Simulation summary

NH on the bare rhodium (111) surface (coverage 1.01 × 10¹⁴ cm⁻², molecular state) was studied in r2SCAN+rVV10, where its shortest N(adsorbate)-Rh(surface) bond length equals 1.96 Å and its largest N-H bond length change, adsorbed minus free molecule equals -0.021 Å.